We ran r²SCAN on BeZn2SSe2 in Imm2 and found that its electron effective mass is 0.20 m_e.
When YInCO in R-3m is calculated with HSE, the volume is 15.5 Å³/atom.
When NaTlS2 in P-6m2 is calculated with r²SCAN, the volume is 26.4 Å³/atom.
We ran MACE-MPA-0+D3(BJ) (machine-learned potential) on RbK2LaBr6 in R3 ((0001) biaxial strain, ε = +0.5%) and found that its energy relative to the unstrained cell is 0.128 meV/atom and its mean in-plane stress, positive in tension is 0.101 GPa.